{"compound": "Au₂O₄SiZn", "space_group": "P3̄m1", "method": "SCAN", "remark": "doubtful", "density of states N(E) averaged over approximately EF ± 0.4 eV [states/eV per atom]": 0.544}
{"compound": "VC", "space_group": "Immm", "method": "DFT (PBE)", "density of states N(E) averaged over approximately EF ± 0.4 eV [states/eV per atom]": 0.575}
{"compound": "CaScPt4", "space_group": "F-43m", "method": "DFT (PBEsol)", "density of states N(E) averaged over approximately EF ± 0.4 eV [states/eV per atom]": 0.681}
{"compound": "NiAs-type AuSn", "system": "aluminum at the tin position, dopant: Al, 6.25%", "method": "DFT (PBEsol)", "density of states N(E) averaged over approximately EF ± 0.4 eV [states/eV per atom]": 0.308}
{"compound": "ordered Ta₀.₂Nb₀.₈N", "space_group": "Amm2", "system": "zirconium at the niobium position (site 1 of 4), dopant: Zr, 12.5%", "method": "DFT (PBEsol)", "density of states N(E) averaged over approximately EF ± 0.4 eV [states/eV per atom]": 0.221}
{"compound": "NbS₄Sn", "space_group": "P3̄m1", "method": "r2SCAN+D3(BJ)", "density of states N(E) averaged over approximately EF ± 0.4 eV [states/eV per atom]": 0.314}
{"compound": "Cd₆S₄SeTe", "space_group": "Cm", "method": "optB88-vdW", "density of states N(E) averaged over approximately EF ± 0.4 eV [states/eV per atom]": 0.122}
{"compound": "C₇Ta₅Zr₂", "space_group": "P1̄", "system": "vanadium at the tantalum position (site 1 of 3), 1 out of 10", "method": "DFT (PBEsol)", "density of states N(E) averaged over approximately EF ± 0.4 eV [states/eV per atom]": 0.325}
{"compound": "AlAsC₂Ti₄", "space_group": "P6̄m2", "system": "silicon at the aluminum position, 1 out of 4", "method": "r2SCAN meta-GGA", "density of states N(E) averaged over approximately EF ± 0.4 eV [states/eV per atom]": 0.459}
{"compound": "Mo₄ScTa", "space_group": "F4̄3m", "method": "WC", "density of states N(E) averaged over approximately EF ± 0.4 eV [states/eV per atom]": 0.579}
{"compound": "CrTe₄W", "space_group": "P6̄m2", "method": "DFT (PBE)", "density of states N(E) averaged over approximately EF ± 0.4 eV [states/eV per atom]": 0.325, "maximum site-projected spin moment [Bohr magnetons]": 0.000}
{"compound": "AlLiNi₄Se₈", "space_group": "I4̄m2", "system": "neutral selenium vacancy (next to 1 Al and 3 Ni), 28-atom simulation cell", "method": "DFT (PBEsol)", "density of states N(E) averaged over approximately EF ± 0.4 eV [states/eV per atom]": 0.620}
{"compound": "Cu₃Se₂", "space_group": "Cm", "method": "WC", "remark": "doubtful", "density of states N(E) averaged over approximately EF ± 0.4 eV [states/eV per atom]": 0.574}
{"compound": "WC-type MoN", "space_group": "P-6m2", "method": "RPBE", "density of states N(E) averaged over approximately EF ± 0.4 eV [states/eV per atom]": 0.581}
{"compound": "V₂Zr", "space_group": "I4₁/amd", "system": "hafnium at the zirconium position, 25% Hf doping, -1.2% biaxial strain in the (001) plane", "method": "DFT-LDA", "density of states N(E) averaged over approximately EF ± 0.4 eV [states/eV per atom]": 1.782}
{"compound": "CNTi₂", "space_group": "P4/mmm", "system": "neutral titanium vacancy (next to 4 C and 2 N), 32-atom simulation cell", "method": "DFT-LDA", "density of states N(E) averaged over approximately EF ± 0.4 eV [states/eV per atom]": 0.288}